First-principles data

La2PtO4 in I4/mmm by DFT-r2SCAN => energy of formation -2.8 eV per atom
hexagonal F6GeK2 in P63mc by DFT-HSE06 => theoretical least direct gap 8.79 eV, theoretical band gap with spin-orbit coupling 8.78 eV
tetragonal CaGa2Pt2 in I4/mmm by DFT-r2SCAN => permittivity at 633 nm (ε1) -7.4, permittivity at 633 nm (ε2) 15
Ag6InO8Cl in Fm-3m by DFT-r2SCAN => plasma frequency 1.83 eV, rms Fermi velocity 1.99 ×10⁵ m/s, resistivity times mean free path 30.8 ×10⁻¹⁶ Ω m²